Calculations on a pair made of a substitutional Hf impurity at the Al site and an O vacancy in θ-aluminium oxide [C2/m] (charge 0, spin 1/2, on the Al site with 6 O at a mean 1.93 Å and the O site with 3 Al at a mean 1.79 Å, about Cs symmetry, nucleus: O with 3 Al at 1.74 to 1.87 Å, 3.34 Å from the atom with the most spin, mean of 2 alike) with r2SCAN on HSE06 geometries yield a C$_Q$(¹⁷O) of 3.83 MHz and a Voronoi spin population of the atom of 0.035 electrons. Calculations on Si on Hf's site next to Sn on Hf's site in monoclinic HfO2 [P21/c] (charge -1, spin 1/2, about C1 symmetry, nucleus: O with 1 Si at 1.67 Å and 2 Hf at 2.35 to 2.45 Å, 2.86 Å from the atom with the most spin) with r2SCAN on HSE06 geometries (remark: this charge is never the stable one) yield a C$_Q$(¹⁷O) of -5.20 MHz and a Voronoi spin population of the atom of 0.050 electrons. Calculations on Ga on Sn's site next to interstitial H in rutile SnO2 [P42/mnm] (charge +1, spin 1/2, about C1 symmetry, nucleus: O with 2 Sn at 2.18 Å, 1 Ga at 2.25 Å and 1 H at 2.45 Å, with the most spin) with r2SCAN on HSE06 geometries yield a C$_Q$(¹⁷O) of -9.56 MHz and a Voronoi spin population of the atom of 0.719 electrons. With r2SCAN on HSE06 geometries, we obtain for a pair made of a substitutional Ga impurity at the Si site and interstitial Cu in α-quartz silicon dioxide (charge +1, spin 1/2, about C1 symmetry, nucleus: O with 1 Si at 1.64 Å, 1 Cu at 1.85 Å and 1 Ga at 1.91 Å, 1.85 Å from the atom with the most spin) a C$_Q$(¹⁷O) of 5.07 MHz and a Voronoi spin population of the atom of 0.095 electrons. With r2SCAN on HSE06 geometries, we obtain for vanadium (V, which isn't a vacancy) on Hf's site in HfSiO4 [I41/amd] (charge -1, spin 1, about Cs symmetry, nucleus: O with 1 Si at 1.62 Å, 1 V at 2.16 Å and 1 Hf at 2.21 Å, 2.16 Å from the atom with the most spin) a C$_Q$(¹⁷O) of 2.99 MHz and a Voronoi spin population of the atom of 0.020 electrons. With r2SCAN on HSE06 geometries, we obtain for As on Ge's site next to F on O's site in rutile GeO2 [P42/mnm] (charge +1, spin 1/2, about Cs symmetry, nucleus: O with 2 Ge at 1.88 to 1.89 Å and 1 As at 1.93 Å, 1.93 Å from the atom with the most spin, mean of 2 alike) (remark: this charge is never the stable one) a C$_Q$(¹⁷O) of 8.09 MHz and a Voronoi spin population of the atom of 0.095 electrons. Calculations on a pair made of a substitutional Si impurity at the La site and a substitutional Sr impurity at the La site in hexagonal lanthanum(III) oxide (charge +1, spin 1/2, about C1 symmetry, nucleus: O with 1 Si at 1.65 Å and 2 La at 2.62 to 2.73 Å, 2.8 Å from the atom with the most spin) with r2SCAN on HSE06 geometries (remark: a lower, rearranged state exists) yield a C$_Q$(¹⁷O) of -2.52 MHz and a Voronoi spin population of the atom of 0.076 electrons. With r2SCAN on HSE06 geometries, we obtain for Cd on Ga's site in beta-Ga2O3 [C2/m] (charge 0, spin 1/2, on the Ga site with 6 O at a mean 2.00 Å, about C1 symmetry, nucleus: O with 2 Ga at 1.81 to 1.90 Å and 1 Cd at 2.17 Å, 3.42 Å from the atom with the most spin) a C$_Q$(¹⁷O) of 4.22 MHz and a Voronoi spin population of the atom of 0.071 electrons. With r2SCAN on HSE06 geometries, we obtain for a pair made of a substitutional Ga impurity at the Hf site and a substitutional La impurity at the Zr site in ordered Hf$_{0.5}$Zr$_{0.5}$O$_2$ [Pc] (polar orthorhombic phase, Hf and Zr in alternate (001) planes, charge -1, spin 1/2, about C1 symmetry, nucleus: O with 2 Zr at 2.04 to 2.17 Å and 1 Hf at 2.13 Å, 2.58 Å from the atom with the most spin) (remark: this charge is never the stable one) a C$_Q$(¹⁷O) of 0.92 MHz and a Voronoi spin population of the atom of 0.052 electrons. With r2SCAN on HSE06 geometries, we obtain for a pair made of a substitutional N impurity at the O site and a substitutional Na impurity at the Mg site in magnesia (charge +3, spin 1/2, about C1 symmetry, nucleus: O with 1 N at 1.36 Å, 3 Mg at 2.12 to 2.34 Å and 1 Na at 2.21 Å, 1.36 Å from the atom with the most spin) a C$_Q$(¹⁷O) of -13.1 MHz and a Voronoi spin population of the atom of 0.162 electrons. Calculations on Cr on Ti's site in rutile TiO2 [P42/mnm] (charge +1, spin 1/2, about C1 symmetry, nucleus: O with 1 Cr at 1.91 Å and 2 Ti at 1.96 to 1.99 Å, 1.91 Å from the atom with the most spin) with r2SCAN on HSE06 geometries yield a C$_Q$(¹⁷O) of -2.86 MHz and a Voronoi spin population of the atom of 0.001 electrons. Calculations on a substitutional Hg impurity at the Zr site in monoclinic zirconium oxide (charge -1, spin 1/2, about C1 symmetry, nucleus: O with 3 Zr at 2.15 to 2.24 Å and 1 Hg at 2.32 Å, 2.66 Å from the atom with the most spin) with r2SCAN on HSE06 geometries (remark: this charge is never the stable one) yield a C$_Q$(¹⁷O) of -2.60 MHz and a Voronoi spin population of the atom of 0.103 electrons. Calculations on N on O's site next to a vacancy of O in cubic Y2O3 [Ia-3] (charge 0, spin 1/2, about C1 symmetry, nucleus: O with 4 Y at 2.22 to 2.35 Å, 2.22 Å from the atom with the most spin) with r2SCAN on HSE06 geometries yield a C$_Q$(¹⁷O) of 0.87 MHz and a Voronoi spin population of the atom of 0.053 electrons. Calculations on Ga on In's site next to interstitial O in bixbyite In2O3 [Ia-3] (charge +1, spin 1/2, on the In site with 6 O at a mean 2.19 Å, about C1 symmetry, nucleus: O with 1 Ga at 1.96 Å and 3 In at 2.18 to 2.29 Å, 2.57 Å from the atom with the most spin) with r2SCAN on HSE06 geometries (remark: the sign means little, as η is near 1) yield a C$_Q$(¹⁷O) of 2.15 MHz.